DFT results

[r2SCAN+rVV10] Ni adatom on freestanding monolayer 1T-PtS₂ (remark: at one charge the adatom has sunk in, nearly as a split interstitial; the same atoms are lower as another defect; such values missed their lab check): acceptor ionization energy (−/0) = 1.88 eV, charge-state transition level (−/0) under the CBM = 0.18 eV, CTL (0/-1) w.r.t. vacuum = -4.80 eV
[optB88-vdW//rev-vdW-DF2] cyclo[CCCHCH₂CHCCHCH]_ad → CCHCH₂CHCCHCHC_ad on the (111) surface of Pt (remark: not checked against measurements): reaction energy at infinite separation of the adsorbed species = -0.71 eV
[HSE06] O vacancy near the interfaces of HfO₂ over SiO₂ on Si(001), amorphous SiO₂ at its second interface with HfO₂ (interface 3), 0.4 Å into the SiO₂, site with 2 bonds to Hf and 1 to Si (remark: one site in one model): net magnetic moment (spin only) in charge state 0 = 0.00 μ_B, shortest interatomic distance across the vacant site, Si-Hf, for charge state q = 0 = 2.97 Å
[r2SCAN] tetragonal BaTiO3 in P4mm, Ag on Ti's site (remark: the perfect host is probably unstable at 0 K; the spin is unsure): unpaired electron count at charge +1 = 0.0, unpaired electron count at charge 0 = 1, unpaired electron count at charge -2 = 1, unpaired electron count at charge -3 = 0.0, Ag local moment for q = 0 (PAW sphere) = 0.28 μ_B, Ag local moment for q = -2 (PAW sphere) = 0.47 μ_B
[harmonic transition-state theory on r2SCAN+rVV10//rev-vdW-DF2] CO₂(ads) → CO(ads) + O(ads) on Ir(211) with a preadsorbed CO density of 7.3 nm⁻², cell cross-section 1.09 nm^2 (remark: the same calculation in rev-vdW-DF2 missed its lab check on clean surfaces' barriers; the layer rearranges into a higher form than its reference, and a lower one may exist; the layer has a lower arrangement that the search missed; the barrier may be too high, as the path starts above the reactants' lowest state; counts from the reactant's rearranged layer): log10(k_rev/s⁻¹) at 300 °C, per site at unit coverages = -1.1
[PW6B95-D3(BJ)//ωB97X-D3(BJ)] ligand-exchange pathway from WH₃Cl₂ + BH₃ to WH₄Cl + BH₂Cl in the gas phase (remark: not checked against measurements; strong spin-orbit coupling is left out): H(products) − H(reactants) at 298 K = 54.0 kJ/mol
[r2SCAN+rVV10] bilayer of H-MoSeTe (Te-Mo-Se from the bottom) on H-MoSeTe (Se-Mo-Te from the bottom) in AbA CbC stacking, atomic planes listed from the bottom, A/B/C for anions and a/b/c for cations (remark: not checked against measurements): K-point valence band edge referenced to the upper vacuum level = -5.753 eV, contribution of layer 1 from the bottom to the valence band maximum = 50 %, contribution of layer 2 from the bottom to the valence band maximum = 50 %, CBM at K vs. vacuum (top surface) = -4.381 eV, fraction of the CBM probability density in layer 1 from the bottom = 50 %, fraction of the CBM probability density in layer 2 from the bottom = 50 %
[HISS] oxygen interstitial (O_i) in the vicinity of the monolayer WS₂/a-HfO₂ interface, 3.7 Å into the amorphous HfO2 from interface 2, bonded to 2 Hf at charge 0, bonded to 4 Hf at charge -2, Fermi level at the VBM of monolayer WS2, against O2 molecules (remark: one site in one model; its depth differs with its charge; not checked against measurements): formation energy of the -1 charge state = 2.43 eV